First-principles data

LAK on r²SCAN geometries predicts that an O atom (bonded to 2 In and 2 Ga; 3.33 Å from the defect) at interstitial H (charge -1; as H on metal; nearest metals In at 1.8 Å, Zn at 1.9 Å, Ga at 2.7 Å, In at 2.9 Å and In at 3.3 Å) in amorphous multicomponent oxide with In, Ga and Zn cations in a mole ratio of 3:1:1 (remark: such values missed their lab check; a learned potential made the glass; usually not the lowest form at this charge; the sign means little, as η is near 1) has a ¹⁷O quadrupole coupling constant (C_Q) of 1.50 MHz.
r²SCAN + T-matrix and Boltzmann transport predicts that a fluorine interstitial defect in diamond (C) (neutral, 1 unpaired electron, 1e20 defects/cm³) (remark: this method missed its lab check; leaves out scattering by the defect's spin or reorientation; rough, as an atom is too loosely held to be harmonic) has a lattice thermal conductivity κ_L at 300 K with the defect modeled as a massless force-constant perturbation of 643 W/(m·K).
DFT (r2SCAN) gives a metal with a share of the trapped electrons at interstitial H (charge -1; with two electrons trapped on metals) in amorphous In-Ga-Zn oxide (In:Ga:Zn = 5:1:3) (remark: such values missed their lab check; a learned potential made the glass; most sites may ionize in a larger cell; most sites include a lasting rearrangement of the glass; most sites are probably less stable than at charge +1) an average absolute value of e²qQ/h (C_Q) for ⁶⁷Zn at 5 such sites occupied by zinc of 20.7 MHz, a minimum absolute nuclear quadrupole coupling constant C_Q of zinc-67 among 5 sites where that atom is zinc of 17.7 MHz, a 5-site maximum of the magnitude of C_Q = eQV_zz/h for Zn-67 where the atom in question is Zn of 22.8 MHz and a spread (1 s.d.) in the absolute value of the nuclear quadrupole coupling constant C_Q of ⁶⁷Zn among 5 sites where the atom is zinc of 2.5 MHz.
scalar-relativistic r²SCAN gives an isolated pair of neutral Tc and In atoms (lowest electronic state found, spin-unrestricted) a net unpaired electron count at an internuclear distance of 0.8 Å of 0.00, a net unpaired electron count at an internuclear distance of 0.9 Å of 0.00, a net unpaired electron count at an internuclear distance of 1 Å of 0.00, a net unpaired electron count at an internuclear distance of 1.1 Å of 0.00, a net unpaired electron count at an internuclear distance of 1.2 Å of 0.00 and a net unpaired electron count at an internuclear distance of 1.3 Å of 0.00.
LAK on r²SCAN geometries gives an In atom (bonded to 5 O; to 6 O without the defect; 2.41 Å from the defect) at interstitial H (charge -1; as a hydroxyl; nearest metals Ga at 2.3 Å, In at 2.4 Å, Ga at 2.4 Å, Ga at 2.6 Å and In at 3.0 Å) in amorphous InGaZnO4 (remark: such values missed their lab check, which had only other elements; a learned potential made the glass; metals trap two of the electrons, and in HSE06 such forms are almost never as stable as charge +1; includes a lasting rearrangement of the glass) a ¹¹⁵In quadrupole coupling C_Q (eQV_zz/h) of 169 MHz.
CCSD(T)//ωB97X-D3(BJ) predicts that the gas-phase ion-pair formation e⁻ + SnOF2 → SnOF⁺ + F⁻ + e⁻ (remark: not checked against measurements; a ground state's spin is unsure) has a minimum energy thermochemically required for the reaction at 0 K of 10.45 eV.
r²SCAN+rVV10//rev-vdW-DF2 gives SiF2I on the Si-terminated (10-12) surface of TaSi2 (remark: the same calculation in rev-vdW-DF2 missed its lab check) a formation energy (gas-phase reference states: HF, SiH4, HI, H2) of -4.35 eV.
B2GP-PLYP-D3(BJ)//ωB97X-D3(BJ) predicts that the gas-phase dissociation SiH2(OtBu) → SiH(OtBu) + H (remark: not checked against measurements) has a D_0 of 2.33 eV.